Relaxed structures from a DFT study of Ba on Zn's site in MgZnSe2 (P-4m2)

They can include metastable forms and reference structures, such as a clean host or a free molecule. Learned potentials proposed many of the starting structures, and made any amorphous part.

A periodic cell (BaMg12Se24Zn11), relaxed in r2SCAN+rVV10:
48
Lattice="-4.0806 -8.1612 -5.8158 4.0806 -8.1612 5.8158 -8.1612 4.0806 5.8158" pbc="T T T"
Zn -6.265 -6.165 -2.975
Se -2.13 -12.298 -1.616
Se -6.039 -4.151 -1.597
Se -6.101 -8.123 -1.484
Se -2.024 -3.67 -1.166
Se -2.026 -8.581 -1.133
Mg -0.104 -12.208 -0.145
Mg -8.073 -4.145 -0.112
Mg -8.156 -8.142 0.014
Mg -4.15 -8.229 0.147
Mg -4.16 -3.969 0.118
Mg 0.081 -3.95 0.136
Se -0.435 -14.3 1.18
Se -7.679 -2.038 1.193
Se 0 -6.106 1.439
Se -8.138 -6.09 1.535
Se -4.08 -6.091 1.52
Se -4.136 -10.283 1.609
Se 0.017 -10.336 1.554
Se -3.969 -1.947 1.614
Se 0.078 -1.905 1.602
Zn -2.003 -6.079 2.846
Zn -2.043 -10.233 2.897
Zn 2.018 -10.163 2.91
Zn -10.148 -6.163 2.938
Zn -6.1 -6.111 2.919
Ba -10.192 -2.058 2.904
Zn -6.169 -10.236 2.963
Zn -5.99 -2.001 2.95
Zn -1.947 -2.009 2.966
Se -1.987 -8.132 4.177
Se 1.941 -8.116 4.187
Se -6.15 -12.268 4.341
Se -6.126 -8.161 4.298
Se -6.118 -4.065 4.297
Se -2.031 -4.081 4.284
Se -6.136 0.023 4.332
Mg 3.947 -8.231 5.685
Mg -3.995 -8.102 5.695
Mg -0.024 -8.158 5.801
Mg -4.068 -4.087 5.808
Mg -0.007 -4.094 5.82
Mg -8.058 -4.183 5.939
Se -4.133 -6.143 7.321
Se -0.152 -6.132 7.331
Se -4.07 -2.043 7.319
Zn -6.137 -2.042 8.643
Zn -2.133 -6.122 8.739

A periodic cell (BaMg12Se24Zn11, charge +2), relaxed in r2SCAN+rVV10 with forces of up to 0.21 eV/Å left:
48
Lattice="-4.0806 -8.1612 -5.8158 4.0806 -8.1612 5.8158 -8.1612 4.0806 5.8158" pbc="T T T"
Zn -1.996 -10.243 -2.672
Zn -6.661 -6.207 -2.637
Se -6.127 -4.149 -1.582
Se -2.013 -12.339 -1.438
Se -6.228 -8.193 -1.434
Se -2.043 -8.49 -1.065
Se -2.027 -3.598 -1.052
Mg -8.368 -4.294 -0.406
Mg -4.193 -8.199 0.131
Mg -8.241 -8.084 0.142
Mg -4.177 -4.099 0.065
Mg 0.026 -8.374 0.347
Mg 0.03 -3.783 0.377
Se -4.096 -6.104 1.544
Se -0.003 -6.082 1.488
Se -8.331 -5.944 1.489
Se -4.188 -10.284 1.556
Se -4.09 -2.032 1.575
Se 0.036 -10.43 1.723
Se 0.061 -1.758 1.8
Zn -6.222 -5.965 2.691
Zn -6.26 -10.251 2.813
Zn -2.137 -10.248 2.836
Zn -2.02 -6.12 2.878
Zn 2.016 -6.098 2.905
Zn 2.057 -10.105 3.045
Zn -2.046 -2.068 2.951
Zn -5.431 -1.997 3.469
Ba -8.845 -1.965 3.554
Se -6.326 -8.04 3.918
Se -6.316 -12.427 3.965
Se -2.009 -8.209 4.198
Se 2.082 -8.041 4.343
Se -6.232 -4.081 4.331
Se -2.09 -4.116 4.294
Se -6.222 0.069 4.365
Mg -4.25 -7.909 5.28
Mg -8.05 -12.239 5.772
Mg -8.028 -8.153 5.755
Mg 0.001 -8.238 5.753
Mg -4.118 -4.169 5.84
Mg -0.028 -4.086 5.792
Se -4.701 -10.164 6.345
Se -7.004 -10.188 7.053
Se -4.271 -6.292 7.225
Se -0.086 -6.198 7.243
Se -4.201 -2.076 7.245
Zn -2.199 -6.278 8.462

A periodic cell (BaMg12Se24Zn11, charge +4), relaxed in r2SCAN+rVV10 with forces of up to 0.23 eV/Å left:
48
Lattice="-4.0806 -8.1612 -5.8158 4.0806 -8.1612 5.8158 -8.1612 4.0806 5.8158" pbc="T T T"
Se -4.04 -6.676 -3.897
Zn -6.278 -6.335 -2.8
Se -2.721 -7.987 -2.371
Se -2.123 -11.987 -1.648
Se -5.841 -4.228 -1.617
Se -6.277 -8.28 -1.404
Se -1.763 -3.036 -0.472
Mg -7.995 -4.252 -0.26
Mg -4.17 -8.2 -0.078
Mg -4.234 -3.972 0.334
Se -7.95 -2.236 1.187
Se -0.49 -1.994 1.345
Se -8.127 -6.221 1.352
Se -3.973 -10.198 1.466
Se -4.047 -6.192 1.466
Se -0.034 -6.221 1.623
Se -4.239 -1.934 1.722
Se 0.207 -10.461 1.787
Zn -10.11 -6.072 2.606
Zn -6.089 -10.29 2.74
Zn -6.107 -6.29 2.808
Zn -2.122 -6.205 2.94
Zn -6.285 -2.191 2.924
Zn -2.051 -10.308 2.954
Ba -9.858 -0.85 2.983
Zn -2.339 -2.135 3.143
Se -6.022 -12.301 4.155
Se -6.067 -8.302 4.203
Se -1.912 -8.241 4.218
Se -6.261 -4.266 4.243
Se -6.267 -0.085 4.209
Se -2.069 -4.207 4.319
Se 2.054 -7.742 4.452
Mg -8.121 -7.727 5.438
Mg -8.007 -12.196 5.632
Mg -3.95 -8.275 5.641
Mg -4.147 -4.224 5.751
Mg -0.024 -4.083 5.819
Mg -4.248 -0.178 5.78
Mg -0.032 -8.164 5.901
Mg -7.768 -0.132 6.138
Mg -7.671 -4.249 6.28
Se 0.009 -6.107 7.344
Se -4.13 -2.185 7.298
Se -4.15 -6.271 7.369
Zn -2.044 -6.172 8.658
Zn -6.074 -1.846 8.694
Zn -5.915 -5.562 8.891

A periodic cell (BaMg12Se24Zn11, charge +1, atomic moments summing to 0.7 μB), relaxed in r2SCAN+rVV10:
48
Lattice="-4.0806 -8.1612 -5.8158 4.0806 -8.1612 5.8158 -8.1612 4.0806 5.8158" pbc="T T T"
Zn -6.167 -6.224 -3.011
Se -6.07 -4.181 -1.661
Se -2.096 -12.224 -1.553
Se -6.163 -8.145 -1.468
Se -2.022 -8.2 -1.417
Se -2.116 -3.344 -0.905
Mg -8.13 -4.268 -0.19
Mg -0.074 -12.317 -0.062
Mg -4.093 -8.191 0.016
Mg 0.004 -8.267 0.054
Mg -4.335 -4.002 0.17
Mg 0.078 -3.949 0.261
Se -7.487 -2.129 1.02
Se -0.099 -14.33 1.432
Se 0.022 -10.32 1.534
Se -4.113 -10.24 1.518
Se -8.174 -6.161 1.501
Se -4.098 -6.128 1.52
Se -0.003 -6.148 1.475
Se -3.97 -1.954 1.648
Se 0.059 -1.903 1.685
Zn -2.058 -10.264 2.849
Zn -2.034 -6.08 2.842
Zn -6.147 -10.257 2.883
Zn -6.14 -6.187 2.885
Ba -9.72 -1.444 2.921
Zn 1.969 -10.008 2.95
Zn -10.119 -6.068 2.991
Zn -5.984 -2.107 2.985
Zn -1.962 -2.043 3.047
Se -1.944 -8.167 4.138
Se -6.176 -12.306 4.257
Se -6.155 -8.225 4.276
Se 2.007 -8.002 4.282
Se -6.151 -4.155 4.295
Se -2.076 -4.131 4.325
Se -6.265 -0.051 4.304
Mg -3.988 -8.133 5.582
Mg -0.026 -8.176 5.807
Mg 4.042 -8.187 5.785
Mg -4.128 -4.187 5.844
Mg -0.023 -4.121 5.824
Mg -4.158 -0.059 5.803
Se -0.1 -6.162 7.336
Se -4.097 -2.104 7.304
Se -4.188 -6.285 7.362
Zn -2.117 -6.181 8.707
Zn -6.125 -1.954 8.664

A periodic cell (BaMg12Se24Zn11, charge +3, atomic moments summing to 0.7 μB), relaxed in r2SCAN+rVV10:
48
Lattice="-4.0806 -8.1612 -5.8158 4.0806 -8.1612 5.8158 -8.1612 4.0806 5.8158" pbc="T T T"
Se -4.052 -6.741 -3.801
Zn -6.32 -6.416 -2.776
Se -2.601 -7.756 -2.15
Se -6.064 -4.271 -1.666
Se -2.124 -12.033 -1.531
Se -6.338 -8.339 -1.351
Se -2.162 -3.309 -0.936
Mg -8.109 -4.263 -0.171
Mg -4.212 -8.15 -0.042
Mg -0.007 -4.121 0.121
Mg -4.337 -4.057 0.164
Se -7.488 -2.105 0.985
Se -4.049 -10.206 1.466
Se -4.077 -6.165 1.526
Se -8.19 -6.14 1.545
Se 0.006 -6.128 1.576
Se -0.094 -2.14 1.607
Se 0.118 -10.431 1.662
Se -4.037 -2.056 1.692
Ba -9.723 -0.865 2.494
Zn -6.102 -10.3 2.818
Zn -10.267 -5.994 2.784
Zn -2.093 -10.351 2.888
Zn -6.107 -6.249 2.871
Zn -2.056 -6.138 2.893
Zn -6.077 -2.122 2.982
Zn 2.118 -9.788 3.073
Zn -2.047 -2.162 3.082
Se -1.777 -8.246 4.085
Se -6.125 -12.304 4.247
Se -5.985 -8.295 4.287
Se -6.242 -4.195 4.276
Se -6.311 -0.059 4.251
Se 2.098 -7.821 4.415
Se -2.069 -4.22 4.372
Mg -8.112 -7.755 5.402
Mg -3.764 -8.046 5.529
Mg -4.144 -4.103 5.792
Mg -8.107 3.871 5.802
Mg 0.042 -8.27 5.867
Mg -0.029 -4.146 5.881
Mg -4.317 -0.057 5.891
Mg -7.76 -4.183 6.245
Se -4.145 -6.182 7.338
Se -0.036 -6.216 7.344
Se -4.121 -2.098 7.364
Zn -2.064 -6.166 8.695
Zn -6.092 -1.819 8.744

A periodic cell (BaMg12Se24Zn11, charge +1, atomic moments summing to 0.7 μB), relaxed in r2SCAN+rVV10:
48
Lattice="-4.0806 -8.1612 -5.8158 4.0806 -8.1612 5.8158 -8.1612 4.0806 5.8158" pbc="T T T"
Zn -6.154 -6.164 -3.001
Ba -1.689 -6.226 -2.308
Se -6.134 -4.166 -1.568
Se -2.09 -12.419 -1.539
Se -6.154 -8.14 -1.508
Se -2.054 -3.491 -1.079
Se -2.06 -8.911 -0.966
Mg -8.198 -4.142 -0.107
Mg -0.039 -12.325 -0.028
Mg -4.251 -3.989 0.099
Mg -4.257 -8.285 0.159
Mg 0.105 -3.892 0.172
Se -7.866 -2.035 1.207
Se -0.052 -6.13 1.363
Se -0.035 -14.304 1.523
Se -8.201 -6.132 1.495
Se -4.105 -6.116 1.477
Se -4.159 -10.336 1.621
Se -4.012 -1.951 1.579
Se 0.025 -10.404 1.651
Se 0.053 -1.895 1.665
Zn -2.042 -6.111 2.819
Zn -6.07 -2.015 2.848
Zn -2.077 -10.257 2.936
Zn -6.226 -10.231 2.932
Zn -10.155 -6.299 2.93
Zn -6.161 -6.133 2.864
Zn -2.009 -2.033 2.969
Se -6.172 -8.156 4.249
Se -2.033 -8.14 4.178
Se -6.214 -4.07 4.226
Se -6.215 -12.277 4.284
Se 1.993 -8.061 4.257
Se -2.064 -4.115 4.25
Se -6.22 0.004 4.253
Mg -4.071 -8.103 5.675
Mg -4.134 -4.079 5.73
Mg -0.054 -8.152 5.767
Mg 4.009 -8.13 5.806
Mg -0.05 -4.126 5.802
Mg -4.155 0.001 5.758
Mg -8.014 -4.314 6.009
Se -0.071 -6.153 7.333
Se -4.127 -6.112 7.273
Se -4.109 -2.051 7.255
Zn -6.161 -2.074 8.574
Zn -2.114 -6.114 8.682
Zn -6.085 -6.015 8.714

A periodic cell (BaMg12Se24Zn11, charge +1, atomic moments summing to 0.7 μB), relaxed in r2SCAN+rVV10:
48
Lattice="-4.0806 -8.1612 -5.8158 4.0806 -8.1612 5.8158 -8.1612 4.0806 5.8158" pbc="T T T"
Zn -6.174 -6.145 -3.015
Ba -1.915 -6.01 -2.346
Se -2.064 -12.35 -1.598
Se -6.091 -4.14 -1.578
Se -6.117 -8.112 -1.516
Se -2.028 -8.76 -1.099
Se -2.062 -3.311 -1.007
Mg -8.159 -4.125 -0.107
Mg -4.201 -8.276 0.131
Mg -4.262 -3.915 0.152
Mg 0.114 -3.87 0.18
Se -0.034 -6.117 1.348
Se -7.927 -2.057 1.298
Se -0.12 -14.282 1.406
Se -4.05 -6.097 1.439
Se -8.139 -6.133 1.466
Se 0.033 -10.354 1.582
Se -4.119 -10.318 1.593
Se -4.028 -1.887 1.626
Se 0.066 -1.856 1.649
Zn -6.102 -6.135 2.84
Zn -2.011 -6.109 2.819
Zn -6.186 -10.237 2.912
Zn -2.042 -10.237 2.909
Zn -10.111 -6.231 2.875
Zn -6.097 -2.018 2.896
Zn -1.987 -2.009 2.97
Se -6.123 -8.161 4.227
Se -2.017 -8.141 4.185
Se 1.994 -8.012 4.214
Se -6.127 -4.095 4.228
Se -2.021 -4.103 4.236
Se -6.173 -12.271 4.275
Se -6.207 0.019 4.275
Mg -8.179 -8.198 5.717
Mg -4.051 -8.15 5.704
Mg 4.016 -8.142 5.746
Mg -4.072 -4.104 5.738
Mg -4.119 -0.003 5.748
Mg -0.027 -8.132 5.762
Mg 0.001 -4.106 5.776
Mg -8.009 -4.253 5.919
Se -4.071 -2.056 7.24
Se -4.108 -6.135 7.28
Se -0.077 -6.125 7.315
Zn -6.135 -2.016 8.536
Zn -2.096 -6.117 8.687
Zn -6.095 -5.963 8.666

A periodic cell (BaMg12Se24Zn11), relaxed in r2SCAN+rVV10:
48
Lattice="-4.0806 -8.1612 -5.8158 4.0806 -8.1612 5.8158 -8.1612 4.0806 5.8158" pbc="T T T"
Zn -6.269 -6.186 -2.986
Se -2.132 -12.217 -1.63
Se -6.037 -4.165 -1.61
Se -6.108 -8.129 -1.487
Se -2.01 -8.355 -1.287
Se -2.054 -3.485 -1.063
Mg -8.08 -4.18 -0.119
Mg -4.106 -8.209 0.086
Mg -4.201 -3.961 0.153
Mg 0.069 -3.94 0.158
Se -0.45 -14.323 1.157
Se -7.677 -2.082 1.194
Se 0.002 -6.106 1.435
Se 0.008 -10.337 1.514
Se -8.123 -6.121 1.528
Se -4.074 -6.103 1.518
Se -4.111 -10.266 1.56
Se -3.992 -1.941 1.647
Se 0.077 -1.898 1.611
Zn -1.999 -6.085 2.845
Ba -10.208 -1.735 2.845
Zn -2.041 -10.252 2.881
Zn -6.141 -10.241 2.931
Zn 1.991 -10.091 2.897
Zn -10.134 -6.071 2.928
Zn -6.092 -6.135 2.92
Zn -6.011 -2.026 2.976
Zn -1.952 -2.017 2.968
Se -1.959 -8.151 4.162
Se 1.953 -8.046 4.169
Se -6.142 -12.277 4.31
Se -6.109 -8.19 4.3
Se -6.109 -4.096 4.307
Se -2.035 -4.093 4.288
Se -6.165 0.011 4.34
Mg -8.268 -8.153 5.644
Mg 3.96 -8.256 5.668
Mg -3.96 -8.143 5.679
Mg -0.001 -8.18 5.796
Mg -4.068 -4.121 5.822
Mg -0.004 -4.111 5.813
Mg -4.083 -0.003 5.818
Mg -8.09 -4.168 5.899
Se -4.15 -6.192 7.325
Se -0.158 -6.148 7.32
Se -4.062 -2.057 7.312
Zn -6.13 -1.969 8.633
Zn -2.138 -6.145 8.731

A periodic cell (BaMg12Se24Zn11, charge +1, atomic moments summing to 0.7 μB), relaxed in r2SCAN+rVV10 with forces of up to 0.20 eV/Å left:
48
Lattice="-4.0806 -8.1612 -5.8158 4.0806 -8.1612 5.8158 -8.1612 4.0806 5.8158" pbc="T T T"
Zn -6.198 -6.127 -3.003
Ba -2.126 -6.083 -2.334
Se -2.072 -12.372 -1.62
Se -6.069 -8.114 -1.524
Se -6.074 -4.134 -1.547
Se -2.024 -8.851 -1.079
Se -2.044 -3.366 -1.076
Mg -8.148 -4.09 -0.071
Mg -4.196 -8.32 0.171
Mg -4.222 -3.906 0.162
Se -0.207 -14.27 1.339
Se -0.04 -6.13 1.346
Se -4.023 -6.109 1.43
Se -8.015 -2.041 1.385
Se -8.127 -6.122 1.477
Se 0.037 -10.358 1.586
Se -4.12 -10.35 1.627
Se -4.062 -1.887 1.64
Se 0.063 -1.874 1.625
Zn -10.12 -6.258 2.843
Zn -6.081 -6.128 2.84
Zn -1.999 -6.122 2.841
Zn -6.192 -10.244 2.931
Zn -2.031 -10.244 2.923
Zn -6.133 -2.001 2.911
Zn -1.994 -2.006 2.948
Se -6.106 -8.155 4.222
Se -2.023 -8.155 4.203
Se 1.99 -8.031 4.197
Se -6.111 -4.093 4.229
Se -2.009 -4.093 4.221
Se -6.155 -12.273 4.288
Se -6.167 0.032 4.292
Mg -8.178 -8.173 5.689
Mg -4.053 -8.161 5.738
Mg 4.016 -8.151 5.728
Mg -4.049 -4.094 5.735
Mg -4.072 0.013 5.748
Mg -0.022 -8.134 5.769
Mg 0.002 -4.115 5.778
Mg -7.998 -4.259 5.914
Mg -8.048 0.185 5.965
Se -4.061 -2.047 7.242
Se -4.092 -6.12 7.282
Se -0.083 -6.128 7.319
Zn -6.134 -2.039 8.52
Zn -6.085 -5.981 8.644
Zn -2.088 -6.115 8.698

A periodic cell (BaMg12Se24Zn11, charge +1, atomic moments summing to 0.7 μB), relaxed in r2SCAN+rVV10 with forces of up to 0.12 eV/Å left:
48
Lattice="-4.0806 -8.1612 -5.8158 4.0806 -8.1612 5.8158 -8.1612 4.0806 5.8158" pbc="T T T"
Zn -6.147 -6.18 -3.009
Se -6.127 -4.165 -1.612
Se -2.069 -12.378 -1.511
Se -6.173 -8.122 -1.486
Se -2.061 -3.499 -1.106
Se -2.074 -8.774 -1.01
Mg -8.185 -4.156 -0.148
Mg -0.015 -12.325 0.002
Mg -4.259 -3.98 0.076
Mg 0.116 -8.34 0.199
Mg -4.256 -8.226 0.157
Mg 0.085 -3.863 0.176
Se -7.713 -2.033 1.104
Se -0.032 -6.092 1.385
Se -8.204 -6.102 1.509
Se -4.114 -6.079 1.499
Se 0.002 -14.309 1.554
Se 0.032 -10.367 1.641
Se -4.165 -10.303 1.604
Se -3.949 -1.946 1.575
Se 0.084 -1.883 1.687
Zn -2.031 -6.072 2.812
Zn -5.996 -2.016 2.835
Zn -6.219 -10.222 2.924
Zn -2.082 -10.243 2.91
Zn -6.161 -6.116 2.878
Zn -10.134 -6.257 2.975
Zn -1.968 -2.007 2.997
Ba -9.67 -2.092 3.385
Se -2.011 -8.116 4.134
Se -6.174 -8.153 4.248
Se -6.219 -4.048 4.238
Se -6.235 -0.001 4.244
Se -6.213 -12.274 4.268
Se 2.009 -8.038 4.264
Se -2.062 -4.093 4.263
Mg -4.051 -8.083 5.638
Mg -4.132 -4.072 5.746
Mg -0.055 -8.152 5.753
Mg 4.024 -8.122 5.82
Mg -0.046 -4.116 5.812
Mg -4.175 0.017 5.779
Se -0.065 -6.156 7.326
Se -4.132 -6.121 7.278
Se -4.117 -2.037 7.27
Zn -6.154 -2.033 8.608
Zn -2.103 -6.119 8.672
Zn -6.088 -5.987 8.726

A periodic cell (BaMg24Se48Zn23), relaxed in r2SCAN+rVV10:
96
Lattice="0 8.1612 11.6317 8.1612 -12.2419 0 8.1612 12.2419 0" pbc="T T T"
Mg 8.181 -0.005 0.006
Mg 12.223 0 0.008
Se 7.763 -10.187 1.197
Se 4.463 2.065 1.207
Se 8.182 -6.102 1.525
Se 4.067 -2.056 1.538
Se 8.155 -2.031 1.533
Se 12.252 -2.031 1.527
Se 8.235 2.046 1.496
Se 12.159 2.052 1.498
Se 4.075 6.139 1.522
Se 8.158 6.098 1.504
Se 12.251 6.105 1.504
Se 8.175 10.177 1.535
Zn 6.126 -6.114 2.888
Zn 10.21 -5.903 2.912
Zn 6.116 -2.041 2.918
Zn 10.204 -1.942 2.9
Zn 6.228 2.043 2.865
Zn 10.197 2.035 2.917
Zn 14.168 2.048 2.87
Zn 10.206 6.025 2.873
Zn 6.125 6.124 2.891
Zn 10.2 10.005 2.929
Zn 6.126 10.199 2.914
Ba 2.031 2.05 3.027
Se 6.124 -4.087 4.293
Se 10.206 -3.915 4.315
Se 6.103 0.018 4.279
Se 10.199 0.04 4.32
Se 14.295 0.016 4.279
Se 10.203 4.045 4.291
Se 6.105 4.074 4.265
Se 14.299 4.077 4.268
Se 10.204 7.997 4.296
Se 6.122 8.156 4.289
Se 2.048 4.624 4.619
Se 10.202 11.723 4.631
Mg 8.161 -4.057 5.834
Mg 8.142 0 5.82
Mg 12.256 -0.004 5.818
Mg 8.154 4.068 5.781
Mg 12.248 4.066 5.784
Mg 8.165 8.131 5.811
Mg 12.24 8.134 5.815
Mg 4.089 8.182 5.832
Mg 4.148 -0.103 5.92
Mg 4.154 4.213 5.899
Mg 16.257 4.211 5.897
Mg 8.089 12.129 5.917
Se 12.248 2.048 7.321
Se 4.053 2.066 7.258
Se 8.157 2.051 7.322
Se 8.179 6.084 7.317
Se 12.224 6.084 7.316
Se 8.19 14.301 7.253
Se 8.116 -6.04 7.434
Se 8.162 -2.023 7.368
Se 4.125 6.203 7.434
Se 8.129 10.107 7.41
Se 12.28 10.114 7.409
Se 4.083 10.214 7.365
Zn 6.157 14.312 8.646
Zn 10.203 -2.034 8.739
Zn 6.087 2.078 8.65
Zn 10.202 2.053 8.699
Zn 2.039 6.136 8.746
Zn 6.187 6.113 8.734
Zn 10.2 6.104 8.71
Zn 14.212 6.108 8.732
Zn 10.205 10.175 8.728
Zn 10.201 14.293 8.682
Zn 6.146 -2.065 8.772
Zn 6.099 10.169 8.767
Se 6.065 0.054 10.018
Se 6.18 12.289 10.018
Se 10.204 0.026 10.101
Se 2.038 4.072 10.09
Se 6.12 4.066 10.097
Se 10.2 4.077 10.104
Se 14.281 4.063 10.095
Se 6.175 8.118 10.103
Se 10.201 8.128 10.101
Se 14.222 8.119 10.096
Se 2.039 8.172 10.137
Se 10.2 12.253 10.056
Mg 8.092 0.094 11.525
Mg 4.153 12.337 11.521
Mg 4.077 4.074 11.622
Mg 8.158 4.098 11.627
Mg 12.243 4.096 11.623
Mg 4.135 8.092 11.569
Mg 16.26 8.08 11.565
Mg 8.169 12.236 11.593
Mg 12.232 12.244 11.593
Mg 8.158 16.305 11.62

A periodic cell (BaMg24Se48Zn23), relaxed in r2SCAN+rVV10:
96
Lattice="0 8.1612 11.6317 8.1612 -12.2419 0 8.1612 12.2419 0" pbc="T T T"
Mg 8.193 0.025 0.003
Mg 12.211 0.037 0.007
Se 7.762 -10.167 1.203
Se 4.466 2.086 1.201
Se 8.2 -6.101 1.533
Se 4.073 -2.042 1.518
Se 8.165 -2.014 1.511
Se 12.254 -2.011 1.502
Se 8.243 2.078 1.49
Se 12.156 2.084 1.5
Se 4.072 6.147 1.526
Se 8.16 6.124 1.501
Se 12.258 6.13 1.498
Se 8.169 10.188 1.507
Zn 6.133 -6.096 2.883
Zn 10.224 -5.861 2.933
Zn 6.122 -2.024 2.889
Zn 10.21 -1.905 2.873
Zn 6.234 2.061 2.853
Zn 10.196 2.084 2.924
Zn 14.165 2.059 2.87
Zn 6.129 6.144 2.886
Zn 10.21 6.075 2.864
Zn 10.198 10.053 2.905
Zn 6.126 10.214 2.883
Ba 2.034 2.21 3.013
Se 6.138 -4.066 4.281
Se 10.216 -3.857 4.312
Se 6.118 0.033 4.261
Se 14.29 0.022 4.264
Se 10.205 0.072 4.303
Se 6.102 4.095 4.26
Se 10.204 4.095 4.289
Se 14.31 4.095 4.269
Se 10.209 8.048 4.288
Se 6.12 8.178 4.277
Se 10.202 11.84 4.539
Se 2.05 4.723 4.693
Mg 8.17 -4.033 5.832
Mg 8.153 0.017 5.808
Mg 12.256 0.015 5.809
Mg 8.155 4.098 5.779
Mg 12.254 4.092 5.782
Mg 4.095 8.211 5.832
Mg 8.164 8.154 5.801
Mg 12.252 8.158 5.804
Mg 4.138 -0.068 5.873
Mg 16.245 4.25 5.927
Mg 4.174 4.255 5.924
Mg 8.105 12.164 5.876
Se 4.061 2.087 7.246
Se 8.193 14.322 7.249
Se 8.164 2.07 7.313
Se 12.249 2.067 7.316
Se 8.178 6.114 7.317
Se 12.229 6.113 7.315
Se 8.164 -1.998 7.368
Se 8.132 10.145 7.382
Se 4.089 10.242 7.365
Se 12.278 10.154 7.38
Se 8.101 -5.999 7.457
Se 4.141 6.248 7.454
Zn 6.093 2.098 8.638
Zn 6.16 14.329 8.636
Zn 10.208 -2.002 8.744
Zn 10.206 2.072 8.7
Zn 10.202 6.129 8.704
Zn 2.04 6.172 8.747
Zn 10.204 10.203 8.705
Zn 10.208 14.313 8.669
Zn 6.134 -2.046 8.761
Zn 6.198 6.143 8.756
Zn 14.2 6.131 8.757
Zn 6.113 10.201 8.758
Se 6.061 0.076 10.008
Se 6.195 12.315 10.014
Se 10.208 12.271 10.046
Se 10.209 0.051 10.108
Se 2.042 4.093 10.076
Se 6.134 4.084 10.093
Se 10.204 4.1 10.098
Se 14.275 4.076 10.097
Se 14.21 8.147 10.1
Se 2.044 8.206 10.137
Se 6.19 8.161 10.106
Se 10.204 8.163 10.086
Mg 8.083 0.106 11.515
Mg 4.169 12.358 11.512
Mg 4.082 4.089 11.604
Mg 8.168 4.099 11.629
Mg 12.238 4.104 11.624
Mg 4.143 8.115 11.565
Mg 16.26 8.108 11.56
Mg 8.183 12.266 11.587
Mg 12.235 12.266 11.589
Mg 8.162 16.318 11.603

A periodic cell (BaMg12Se24Zn11, charge +2), relaxed in HSE06 with forces of up to 0.14 eV/Å left:
48
Lattice="-4.0806 -8.1612 -5.8158 4.0806 -8.1612 5.8158 -8.1612 4.0806 5.8158" pbc="T T T"
Zn -2 -10.243 -2.676
Zn -6.665 -6.209 -2.621
Se -6.128 -4.14 -1.572
Se -2.009 -12.338 -1.431
Se -6.225 -8.203 -1.424
Se -2.037 -8.484 -1.067
Se -2.02 -3.616 -1.058
Mg -8.37 -4.295 -0.404
Mg -4.187 -8.197 0.13
Mg -8.244 -8.08 0.139
Mg -4.171 -4.101 0.063
Mg 0.024 -8.376 0.349
Mg 0.027 -3.786 0.377
Se -4.184 -10.281 1.548
Se -4.095 -6.105 1.536
Se -0.003 -6.085 1.476
Se -8.327 -5.946 1.488
Se -4.083 -2.032 1.561
Se 0.037 -10.434 1.717
Se 0.06 -1.757 1.788
Zn -6.218 -5.96 2.697
Zn -6.26 -10.248 2.806
Zn -2.134 -10.241 2.839
Zn -2.02 -6.118 2.874
Zn 2.013 -6.099 2.906
Zn -2.044 -2.07 2.949
Zn 2.06 -10.109 3.045
Zn -5.427 -1.998 3.466
Ba -8.852 -1.972 3.562
Se -6.328 -8.042 3.923
Se -6.315 -12.419 3.971
Se -2.013 -8.201 4.207
Se 2.085 -8.044 4.349
Se -6.242 -4.075 4.342
Se -2.092 -4.116 4.302
Se -6.234 0.059 4.372
Mg -4.256 -7.91 5.284
Mg 0.001 -8.232 5.75
Mg -8.048 -12.24 5.769
Mg -8.027 -8.151 5.753
Mg -4.12 -4.17 5.841
Mg -0.027 -4.081 5.787
Se -4.73 -10.167 6.349
Se -7.007 -10.19 7.046
Se -4.26 -6.291 7.224
Se -0.077 -6.192 7.234
Se -4.205 -2.072 7.237
Zn -2.187 -6.279 8.469

A periodic cell (BaMg12Se24Zn11, charge +1, net moment 1 μB), relaxed in HSE06:
48
Lattice="-4.0806 -8.1612 -5.8158 4.0806 -8.1612 5.8158 -8.1612 4.0806 5.8158" pbc="T T T"
Zn -6.161 -6.23 -3
Se -6.076 -4.179 -1.657
Se -2.098 -12.223 -1.555
Se -6.162 -8.149 -1.462
Se -2.023 -8.204 -1.4
Se -2.143 -3.349 -0.899
Mg -8.127 -4.273 -0.187
Mg -0.071 -12.304 -0.075
Mg -4.098 -8.193 0.023
Mg 0.009 -8.256 0.053
Mg -4.369 -4.033 0.183
Mg 0.099 -3.947 0.26
Se -7.537 -2.151 1.056
Se -0.111 -14.314 1.415
Se 0.022 -10.311 1.528
Se -4.111 -10.242 1.517
Se -8.175 -6.164 1.503
Se -4.098 -6.136 1.528
Se -0.004 -6.133 1.465
Se -3.954 -1.961 1.598
Se 0.053 -1.905 1.665
Zn -2.026 -6.079 2.847
Zn -6.145 -10.257 2.88
Zn -2.059 -10.259 2.853
Zn 1.97 -9.983 2.927
Zn -6.143 -6.192 2.89
Ba -9.756 -1.442 2.942
Zn -10.127 -6.062 2.985
Zn -5.972 -2.121 2.967
Zn -1.96 -2.04 3.05
Se -1.95 -8.16 4.14
Se -6.164 -12.306 4.258
Se -6.141 -8.23 4.284
Se 2.014 -8.014 4.297
Se -6.138 -4.153 4.296
Se -2.073 -4.128 4.326
Se -6.25 -0.064 4.292
Mg -3.977 -8.156 5.588
Mg 4.06 -8.174 5.787
Mg -0.036 -8.147 5.797
Mg -4.117 -4.187 5.845
Mg -0.022 -4.117 5.823
Mg -4.149 -0.058 5.812
Se -0.091 -6.153 7.338
Se -4.101 -2.108 7.305
Se -4.181 -6.29 7.357
Zn -2.108 -6.177 8.705
Zn -6.129 -1.96 8.667
